- Sr2MnTe2F2 (P-4m2, tetragonal), Cu incorporated on the Mn sublattice, site fraction 1/4: HSE06 calculated largest gap near EF 2.132 eV, calculated energy gap between occupied and unoccupied states 0.000 eV, total spin moment ms of the cell 4 μ_B, largest local magnetic moment (spin contribution) 4.553 μ_B